First-principles data

(001) alpha-dimagnesium tricarbide surface, slab thickness = 5.6 Å | AM05 | ionization potential (IP) 3.1 eV
tetragonal La₂Ir₄NiGe₃ in P4̄m2, no. 115, Ag on the Ir site (AgIr) (site 2 of 3), site fraction 1/12 | HSE06 | mean density of states in a window of roughly ±0.4 eV centred on EF 0.476 states/eV per atom
hexagonal CaPd₂Sn in P6₃/mmc, no. 194 | PBEsol | elastic constant C33 81.71 GPa | elastic constant C44 30.82 GPa | νH 0.297 | longitudinal acoustic velocity (polycrystalline average) 3.963 km s⁻¹ | polycrystalline transverse sound velocity 2.129 km s⁻¹ | Debye temperature derived from elastic moduli 260.1 K
(100) tetragonal In₅PAs₂Sb₂ surface in I4̄m2, no. 119, slab thickness = 4.4 Å | HSE03 | computed minimum direct band gap 1.326 eV